Crystal & Space group & Theory & Shear elastic modulus [GPa] & Young's modulus [GPa] & Poisson's ratio (μ) & Crystal density [g/cc] & K [GPa] & Universal anisotropic index \\
\hline
WCo$_3$Al$_2$ & P4/mmm, No. 123 & r2SCAN & 129 & 313 & 0.21 & 9.53 & 178 & 0.59 \\
ScAg2In & Fm-3m & r2SCAN & 28.3 & 77.3 & 0.37 & 8.15 & 95.7 & 9.0 \\
ordered Mg$_{0.5}$Cd$_{0.5}$Te & Pmc2$_1$, No. 26 & r²SCAN+rVV10 & 12.8 & 34.7 & 0.36 & 4.78 & 40.3 & 0.24 \\
Cs$_2$LiLuSb$_2$ & Ibam, No. 72 & r²SCAN+rVV10 & 9.6 & 25.0 & 0.30 & 5.05 & 20.5 & 1.4 \\
Zr$_3$NiRh$_2$Al$_3$ & P$\bar{6}$2m, No. 189 & r2SCAN & 62.0 & 164 & 0.32 & 6.84 & 156 & 1.2 \\
Mg$_3$MnRh$_4$ & Pmmm, No. 47 & r2SCAN & 71.8 & 184 & 0.28 & 7.74 & 139 & 0.34 \\
YbCuAl$_2$ & R$\bar{3}$m, No. 166 & r2SCAN & 57.2 & 140 & 0.22 & 6.81 & 84.0 & 0.03 \\
MoRh$_4$Pt$_3$ & I4/mmm, No. 139 & r2SCAN & 132 & 343 & 0.29 & 15.7 & 277 & 0.21 \\
Y2PS & P4/mmm & r2SCAN & 65.2 & 159 & 0.22 & 4.55 & 95.9 & 0.68 \\
Rb$_2$Li$_3$AlO$_4$ & Ibam, No. 72 & r2SCAN & 29.9 & 75.5 & 0.26 & 3.55 & 52.4 & 3.1 \\
TlC$_3$H$_2$Se & P$\bar{1}$, No. 2 & r2SCAN & 8.2 & 21.3 & 0.29 & 4.84 & 15.6 & 2.1 \\
Ti$_2$FePdPt$_2$Al$_2$ & P$\bar{4}$m2, No. 115 & r2SCAN & 58.6 & 159 & 0.36 & 10 & 186 & 1.6 \\